VO2 [P-1], (010) surface, 15.0 Å thick by r²SCAN -> nearest-neighbor distance averaged over all atoms 1.743 Å, z_max − z_min of the slab's atomic positions 14.07 Å, minimum atomic pair distance r_min 1.660 Å
MnCo3Ga4 [P4/mmm], (110) surface, 9.9 Å thick by GGA-PBEsol -> nearest-neighbor distance averaged over all atoms 2.434 Å, z_max − z_min of the slab's atomic positions 8.369 Å, minimum atomic pair distance r_min 2.364 Å
Ta11Ru [Immm], (001) surface, 13.7 Å film by r²SCAN -> nearest-neighbor distance averaged over all atoms 2.766 Å, z_max − z_min of the slab's atomic positions 11.48 Å, minimum atomic pair distance r_min 2.689 Å
LaHfSbO6 [P312], (11-20) surface, 5.4 Å thick by HSE -> nearest-neighbor distance averaged over all atoms 1.953 Å, z_max − z_min of the slab's atomic positions 4.505 Å, minimum atomic pair distance r_min 1.863 Å
TaNbW4 [P-3m1], (11-20) surface, 6.8 Å thick by r²SCAN -> nearest-neighbor distance averaged over all atoms 2.714 Å, z_max − z_min of the slab's atomic positions 4.692 Å, minimum atomic pair distance r_min 2.691 Å
ScZr5N6 [C2/m], (010) surface, 4.8 Å thick by r²SCAN -> nearest-neighbor distance averaged over all atoms 2.216 Å, z_max − z_min of the slab's atomic positions 3.078 Å, minimum atomic pair distance r_min 2.203 Å
BeCuGaSe3 [Cm], (010) surface, 5.7 Å thick by HSE -> nearest-neighbor distance averaged over all atoms 2.255 Å, z_max − z_min of the slab's atomic positions 4.372 Å, minimum atomic pair distance r_min 2.138 Å
Mg6PtGa2 [P-62m], (10-10) surface, 6.7 Å thick by r²SCAN -> nearest-neighbor distance averaged over all atoms 2.776 Å, z_max − z_min of the slab's atomic positions 4.960 Å, minimum atomic pair distance r_min 2.663 Å
PuGe3 [Pm-3m], (111) surface, 7.2 Å thick by GGA-PBEsol (remark: not the ground state) -> nearest-neighbor distance averaged over all atoms 2.820 Å, z_max − z_min of the slab's atomic positions 4.928 Å, minimum atomic pair distance r_min 2.745 Å
Ga2BAs2Sb [Imm2], (100) surface, 7.8 Å thick by HSE -> nearest-neighbor distance averaged over all atoms 2.224 Å, z_max − z_min of the slab's atomic positions 6.289 Å, minimum atomic pair distance r_min 2.022 Å
Zr3Mn2Au [P4/mmm], (110) surface, 4.5 Å thick by GGA-PBEsol -> nearest-neighbor distance averaged over all atoms 2.406 Å, z_max − z_min of the slab's atomic positions 2.711 Å, minimum atomic pair distance r_min 2.299 Å
VWFe2 [P4/mmm], (110) surface, 3.9 Å thick by GGA-PBEsol (remark: doubtful) -> nearest-neighbor distance averaged over all atoms 2.349 Å, z_max − z_min of the slab's atomic positions 2.460 Å, minimum atomic pair distance r_min 2.308 Å
WRhPt [I4mm], (110) surface, 11.7 Å film by r²SCAN -> nearest-neighbor distance averaged over all atoms 2.638 Å, z_max − z_min of the slab's atomic positions 9.771 Å, minimum atomic pair distance r_min 2.541 Å
HfTiAuN [Cmcm], (001) surface, 8.6 Å thick by r²SCAN -> nearest-neighbor distance averaged over all atoms 2.280 Å, z_max − z_min of the slab's atomic positions 6.706 Å, minimum atomic pair distance r_min 2.060 Å
Ti4AuAsN2 [P-6m2], (11-20) surface, 4.6 Å thick by r²SCAN -> nearest-neighbor distance averaged over all atoms 2.166 Å, z_max − z_min of the slab's atomic positions 3.880 Å, minimum atomic pair distance r_min 1.916 Å
BeZnS2 [Pmn21], (100) surface, 10.8 Å thick by HSE -> nearest-neighbor distance averaged over all atoms 2.126 Å, z_max − z_min of the slab's atomic positions 9.528 Å, minimum atomic pair distance r_min 2.016 Å